Simulation summary

With r²SCAN, we obtain for a sheet of Mo2SeTe3 (C2/m) (2 layers) a theoretical smallest direct gap of 1.165 eV.
With r²SCAN, we obtain for Ta substituting for Hf in HfTi3Al2 (P-3m1) (1 in 6) an a of 4.593 angstrom, a c of 5.628 angstrom, a doped-site bond distance d_avg, averaged over the 14 nearest neighbours of 2.962 angstrom and a ΔV_atom/V_atom of -0.711 %.
With HSE06, we obtain for a neutral Ga-on-La antisite in La2Ni3GaGe4 (P-4m2) (30-atom cell, from the pure elements) (remark: doubtful: it includes the strain energy of another functional's geometry) a formation energy of 3.83 eV.
With r²SCAN, we obtain for Nb substituting for Zr in Cs2ZrSe3 (Cmcm) (1 in 4) a total spin moment ms of the cell of 1 Bohr magnetons and a largest on-site spin moment of 0.632 Bohr magnetons.
Calculations on the point defect Al_{Ga} in Ag2GaBSe4 (No. 82) (1 in 4) with DD-RSH-CAM yield a theoretical widest band gap in the vicinity of the Fermi level of 2.189 eV and a theoretical electronic gap between occupied and empty levels of 2.189 eV.
With r²SCAN, we obtain for Ta5Co (No. 10) a volume of 16.9 Å3/atom.
Calculations on Cu substituting for Ag in YAgS2 (P2/m) (1 in 8) with HSE06 (remark: doubtful: it includes the strain energy of another functional's geometry) yield a substitution energy E_sub of -0.04 eV.
With HLE17, we obtain for the point defect In_{Pb} (site 1 of 3) in Pb3Sn2Se4Te (No. 8) (1 in 9) a theoretical electronic gap between occupied and empty levels of 0.000 eV.